Calculated properties

r2SCAN predicts that CrMnPd₁₄ [P4/mmm, tetragonal] has a resistivity times mean free path along worst axis of 10.0 ×10⁻¹⁶ Ω m² and a spin polarisation of current of -3 %.
r2SCAN+U gives PbCu₂(SeO₃)₂Br₂ [Cmcm, orthorhombic] a mean Bader charge (Pb) of 1.37 e, a mean Bader charge (Cu) of 1.26 e, a mean Bader charge (Se) of 2.07 e, a mean Bader charge (Br) of -0.65 e and a mean Bader charge (O) of -1.12 e.
r2SCAN gives Ta₅Nb₄Al [C2/m, monoclinic] a states at Fermi level with spin-orbit coupling of 0.99 per eV per atom and a cohesive energy with spin-orbit coupling of 6.72 eV/atom.
r2SCAN predicts that antiperovskite Mn₃RhN has an absorption of a small sphere in water (400 to 700 nm) of 14 μm²/μm³ and an absorption of a small sphere in water (700 to 1350 nm) of 5.3 μm²/μm³.
r2SCAN+rVV10 predicts that RbGeBrF₂ [P2₁/m, monoclinic] has a mean electron effective mass of 1.10 m_e.
r2SCAN + SOC gives LiSrMoF₆ [P312, trigonal] a spin magnetisation of 0.27 T.
r2SCAN predicts that TiNb₂Sn [Ama2, orthorhombic] has a states at the Fermi level of 1.27 per eV per atom.
r2SCAN gives LaCo₈P₅ [Pmmn, orthorhombic] a bulk modulus of 184 GPa.
r2SCAN gives Ta₆FeGa₂ [P6̄2m, hexagonal] a states at Fermi level with spin-orbit coupling of 0.46 per eV per atom.
r2SCAN gives KNb₃O₈ [Cmcm, orthorhombic] a mean electron effective mass of 1.10 m_e.
r2SCAN gives tetragonal ZrOS [P4/nmm, tetragonal] a gap slope with pressure of -19.5 meV/GPa, a theoretical gap slope with log volume of 3.49 eV, a theoretical least direct gap slope with log volume of 3.49 eV and a hydrostatic bulk modulus of 179 GPa.
r2SCAN predicts that Y₂AuZn₂ [C2/m, monoclinic] has a formation energy of -0.57 eV/atom.
r2SCAN predicts that CaFeSi [P4/nmm] has a states at the Fermi level per eV per atom of its element (Ca 3d) of 0.080, a states at the Fermi level per eV per atom of its element (Fe 3d) of 0.12 and a states at the Fermi level per eV per atom of its element (Si 3p) of 0.043.
r2SCAN gives KMg₃AlSi₃O₁₀(OH)₂ [P1, triclinic] a hole mass (at 14° from the normal to the bc plane) of 4.0 m_e and a hole mass (at 14° from b) of 4.2 m_e.
r2SCAN gives NbCuGeSi [P4/nmm, tetragonal] an electrons per atom (filled shells, Ge 4p) of 3.0, a band centre from the Fermi level (filled shells, Ge 4p) of -4.07 eV, an electrons per atom (filled shells, Si 3p) of 2.7 and a band centre from the Fermi level (filled shells, Si 3p) of -4.39 eV.
r2SCAN predicts that Ni₁₅ZnSi₄ [P4/mmm, tetragonal] has an electrons per atom (filled shells, Ni 3d) of 8.9, a band centre from the Fermi level (filled shells, Ni 3d) of -2.15 eV, an electrons per atom (filled shells, Zn 3d) of 10, a band centre from the Fermi level (filled shells, Zn 3d) of -7.21 eV, an electrons per atom (filled shells, Si 3p) of 3.0 and a band centre from the Fermi level (filled shells, Si 3p) of -5.11 eV.